* trigonal In2PSb [P3m1]: PBEsol lowest optical phonon at the zone centre (negative if imaginary) 36.38 cm⁻¹